First-principles data

We ran r2SCAN+rVV10 with HSE06 band edges on a Dy2O3 (110) [Ia-3]/NaMgF3 (001) [Pnma] junction (remark: 4f levels left out) and found that its E_v(Dy2O3) - E_v(NaMgF3) is 3.31 eV and its E_c(Dy2O3) - E_c(NaMgF3) is -0.81 eV.

When Fm-3m LiBr(100) on C2/c Ta2O5(110) is calculated with r2SCAN+rVV10 with HSE06 band edges, the E_v(LiBr) - E_v(Ta2O5) is 0.96 eV and the E_c(LiBr) - E_c(Ta2O5) is 2.41 eV.